{"formula": "Si(100)-(2×1), with one H on each dimer atom", "case": "etch step (*O)(*Si)(*SiH)SiF + HF(g) → (*O)(*SiH)SiF2 + *SiH (HF breaking the Si-Si back bond; O inserted in one of its back bonds), 1.18 nm² cell", "xc": "transition-state theory on RPBE//r2SCAN+rVV10", "remark": "r2SCAN+rVV10 missed its lab check on barriers", "log10 of the rate of passing over the activation barrier in s⁻¹ per available site, gas reactant at 1 Torr, 25 °C": -21.9, "log10 of the rate of passing over the activation barrier in s⁻¹ per available site, gas reactant at 1 Torr, 250 °C": -11.2, "log10 of the rate of passing over the activation barrier in s⁻¹ per available site, gas reactant at 1 Torr, 600 °C": -5.4}
{"formula": "non-crystalline SiO2 with 4.1 F atoms per square nanometre", "case": "ligand transfer F* + HCl → Cl* + HF, which hands Cl to a top Si atom (originally bonded to 3 O and 1 F), cell area 1.45 nm²", "xc": "transition-state theory on ωB97M-V//r2SCAN+rVV10", "remark": "r2SCAN+rVV10 missed its lab check on barriers; one patch of a glass that a learned potential made", "log10 of the rate of passing over the activation barrier in s⁻¹ per available site, gas reactant at 1 Torr, 150 °C": -17.8, "log10 of the rate of passing over the activation barrier in s⁻¹ per available site, gas reactant at 1 Torr, 250 °C": -13.9, "log10 of the rate of passing over the activation barrier in s⁻¹ per available site, gas reactant at 1 Torr, 350 °C": -11.2, "common logarithm of the elementary-step rate constant in s⁻¹ at 150 °C, referenced to the adsorbed state": -11.5, "common logarithm of the elementary-step rate constant in s⁻¹ at 250 °C, referenced to the adsorbed state": -7.1, "common logarithm of the elementary-step rate constant in s⁻¹ at 350 °C, referenced to the adsorbed state": -4.0}
{"formula": "2×1-reconstructed Si0.5Ge0.5(100) surface, one H per dimer atom", "case": "etch step (*Ge)2(*SiH)GeH + HF(g) → (*Ge)2GeHF + *SiH2 (HF breaking the Ge-Si dimer bond), cell area 1.22 nm²", "xc": "transition-state theory on HSE06-D3(BJ)//r2SCAN+rVV10", "remark": "r2SCAN+rVV10 missed its lab check on barriers; one random arrangement of the alloy", "log10 of the rate of passing over the activation barrier in s⁻¹ per available site, gas reactant at 1 Torr, 25 °C": -20.2, "log10 of the rate of passing over the activation barrier in s⁻¹ per available site, gas reactant at 1 Torr, 250 °C": -10.1, "log10 of the rate of passing over the activation barrier in s⁻¹ per available site, gas reactant at 1 Torr, 600 °C": -4.6, "common logarithm of the elementary-step rate constant in s⁻¹ at 25 °C, referenced to the adsorbed state": -13.2}